formula; case; functional; remark; result
Ag(001) on CaF2(111) (fluorite structure); -; r²SCAN+rVV10 with HSE06 band edges; -; n-type Schottky barrier height 3.68 eV
P2_13 PtAl(100)/Fm-3m RbI(100) contact; -; r²SCAN+rVV10 with HSE06 band edges; this method failed a lab check: a barrier's change between two metals on one substrate; "n-type Schottky barrier height 1.92 eV; p-type Schottky barrier height 2.69 eV"
P6_222 NbGe2(10-10)/Pm-3m CsCl(110) contact; -; r²SCAN+rVV10 with HSE06 band edges; this method failed a lab check: a barrier's change between two metals on one substrate; "n-type Schottky barrier height 2.22 eV; p-type Schottky barrier height 4.36 eV"
P4/nmm HfSiS(001) on R-3 ZnGeO3(0001); -; r²SCAN+rVV10 with HSE06 band edges; this method failed a lab check: a barrier's change between two metals on one substrate; "n-type Schottky barrier height 2.23 eV; p-type Schottky barrier height 2.23 eV"
CoSi2(111) contact to Si(111) in the type-B epitaxial orientation, with aluminum substituted for silicon at the interface; 1.95×10¹⁴ per cm²; HSE06; "an idealized interface; the same calculation in r2SCAN failed its lab check"; "n-type SBH 0.73 eV; valence-band Schottky barrier 0.43 eV"
Cmcm TiSi2(021)/P2_1/m HfS3(001) contact; -; r²SCAN+rVV10 with HSE06 band edges; this method failed a lab check: a barrier's change between two metals on one substrate; "n-type Schottky barrier height 0.06 eV; p-type Schottky barrier height 1.88 eV"
Fm-3m NbN(100)/P6_3cm YInO3(10-10) contact; -; r²SCAN+rVV10 with HSE06 band edges; this method failed a lab check: a barrier's change between two metals on one substrate; "n-type Schottky barrier height 0.38 eV; p-type Schottky barrier height 3.19 eV"
Fd-3m YIr2(100) on C2221 Y3TaO7(010); -; r²SCAN+rVV10 with HSE06 band edges; this method failed a lab check: a barrier's change between two metals on one substrate; "n-type Schottky barrier height 0.65 eV; p-type Schottky barrier height 4.42 eV"
P-6m2 TaN(10-10)/Pmmn CrSBr(001) contact; -; r²SCAN+rVV10 with HSE06 band edges; this method failed a lab check: a barrier's change between two metals on one substrate; "n-type Schottky barrier height 0.41 eV; p-type Schottky barrier height 1.32 eV"
Pnma NiSi(011)/Pnma Sb2Se3(101) contact; -; r²SCAN+rVV10 with HSE06 band edges; this method failed a lab check: a barrier's change between two metals on one substrate; "n-type Schottky barrier height 0.54 eV; p-type Schottky barrier height 0.80 eV"
substitutional Pt on the Ti site at the TiC(111)/4H-SiC(000-1) interface; 3.05×10¹⁴ per cm²; r2SCAN; "the cell has a built-in field; a lone dopant may differ; an idealized interface; this method failed its lab check on Si and Ge"; "n-type SBH 1.38 eV; valence-band Schottky barrier 1.22 eV"
platinum impurity on the Ti site at the C49 TiSi2(010)/Si0.5Ge0.5(001) interface; 1.62×10¹⁴ per cm²; HSE06; "another sort of site lies lower; an idealized interface; the same calculation in r2SCAN failed its lab check"; "n-type SBH 0.75 eV; valence-band Schottky barrier 0.18 eV"
monolayer SnS supported on W(100); -; r²SCAN+rVV10 with HSE06 band edges; "the sheet didn't stay whole; this method failed a lab check: a barrier's change between two contacts, against spectra"; "n-type Schottky barrier height 0.568 eV; p-type Schottky barrier height 1.57 eV"
monolayer PdSe2 on CoSi2(111); -; r²SCAN+rVV10 with HSE06 band edges; "the sheet didn't stay whole; this method failed a lab check: a barrier's change between two contacts, against spectra"; "n-type Schottky barrier height 0.973 eV; p-type Schottky barrier height 1.272 eV"
Fm-3m TiC(100) on Pnma GeSe(100); -; r²SCAN+rVV10 with HSE06 band edges; this method failed a lab check: a barrier's change between two metals on one substrate; "n-type Schottky barrier height 0.82 eV; p-type Schottky barrier height 0.51 eV"
NbRh on top of InGaAs2(110); -; r²SCAN with HSE06 band edges; this method failed its lab check; "n-type Schottky barrier height -0.06 eV; p-type Schottky barrier height 0.58 eV"